First-principles data

Within r2SCAN, Cs5ClI4 [Immm] is found to have a cell volume per atom of 55.7 Å3/atom.
Within PBEsol, CsRb3H4Se4 [P1] is found to have a cell volume per atom of 29.3 Å3/atom.